1. Li2SnO3 (100) surface [No. 36], thickness t = 10.1 Å: PBEsol mean nearest-neighbor separation 1.912 Å, slab thickness between the outermost nuclei 8.437 Å, shortest interatomic distance 1.847 Å
2. Pt4Ni5 (110) surface [No. 12], thickness t = 13.3 Å: r2SCAN mean nearest-neighbor separation 2.537 Å, slab thickness between the outermost nuclei 12.25 Å, shortest interatomic distance 2.444 Å